Computed values

PET-OMat-S (machine-learned potential) run on Al₂TeS in No. 166 finished: ΔEf = -0.3 eV per atom
GGA-PBE run on BaSr2Hf3O9 in P4/mmm finished: ΔEf = -3.4 eV per atom
r²SCAN run on SnGeSe2 in P4/mmm finished: ΔEf = -0.2 eV per atom
r²SCAN run on EuAgO₂ in No. 166 (remark: doubtful: it includes the strain energy of another functional's geometry) finished: ΔEf = -2.1 eV per atom
GGA-PBEsol run on Sn₂ZnO₃ in No. 12 finished: ΔEf = -1.3 eV per atom
PBE+D3(BJ) run on SnSSe in No. 156 finished: ΔEf = -0.5 eV per atom
GGA-PBE run on RbCd2BO3F2 in R32 finished: ΔEf = -2.0 eV per atom
GGA-PBEsol run on WVO₄ in No. 13 finished: ΔEf = -2.3 eV per atom
GGA-PBEsol run on ScSi2NbO8 in I-4m2 finished: ΔEf = -3.0 eV per atom
GGA-PBE run on Li₂MnCl₄ in No. 69 finished: ΔEf = -1.5 eV per atom
GGA-PBE run on Ru₂RhCoAl₄ in No. 123 finished: ΔEf = -0.8 eV per atom
PET-OMat-S (machine-learned potential) run on Chevrel phase Mo₆CaS₈ finished: ΔEf = -0.9 eV per atom
GGA-PBEsol run on PbSrRu2O6 in Amm2 finished: ΔEf = -1.5 eV per atom
vdW-DF-C09 run on BaSc₂SnO₆ in No. 155 (remark: doubtful: it includes the strain energy of another functional's geometry) finished: ΔEf = -3.1 eV per atom
r²SCAN run on CaAuNiP2 in I-4m2 (remark: doubtful: it includes the strain energy of another functional's geometry) finished: ΔEf = -0.6 eV per atom
MACE-MPA-0 (machine-learned potential) run on NbWC₂ in No. 25 finished: ΔEf = -0.2 eV per atom
optB88-vdW run on PbTiCO in No. 156 finished: ΔEf = -0.7 eV per atom
PET-OMat-S (machine-learned potential) run on Ga₃Al₃As₂N₄ in No. 8 finished: ΔEf = -0.6 eV per atom
LDA run on BaPbH4 in P-6m2 finished: ΔEf = -0.1 eV per atom
PBE+D3(BJ) run on In4Se3S in P3m1, P3m1 order with 0% unlike pairs finished: ΔEf = -0.5 eV per atom
PBE+D3(BJ) run on CuInBr4 in C2/m finished: ΔEf = -0.8 eV per atom
LDA run on BiGe₂SbTe₅ in No. 156 (remark: doubtful: it includes the strain energy of another functional's geometry) finished: ΔEf = -0.1 eV per atom
LDA run on Cd₂As₂O₅ in No. 164 (remark: doubtful: it includes the strain energy of another functional's geometry) finished: ΔEf = -1.1 eV per atom
PET-OMat-S (machine-learned potential) run on Ru2Pd2GeSi3 in Pm finished: ΔEf = -0.5 eV per atom
GGA-PBEsol run on Y₂TaNbO₈ in No. 5 finished: ΔEf = -3.3 eV per atom
PET-MAD-S 1.6 (machine-learned potential) run on CdCuF3 in P2/m finished: ΔEf = -1.9 eV per atom
GGA-PBEsol run on Na₆CTe in No. 187 finished: ΔEf = 0.2 eV per atom
PW91 run on spinel MgSc₂Se₄ (remark: doubtful: it includes the strain energy of another functional's geometry) finished: ΔEf = -1.7 eV per atom
LDA run on WReCo2P2 in Pmn21 (remark: doubtful: it includes the strain energy of another functional's geometry) finished: ΔEf = -0.5 eV per atom
MACE-MPA-0 (machine-learned potential) run on AlP₂N₃ in No. 42 (remark: doubtful: it includes the strain energy of another functional's geometry) finished: ΔEf = 0.1 eV per atom
LDA run on PbCO4 in P4/nbm finished: ΔEf = -1.0 eV per atom
SCAN run on AuB₃As₃ in No. 6 (remark: doubtful: it includes the strain energy of another functional's geometry) finished: ΔEf = 0.4 eV per atom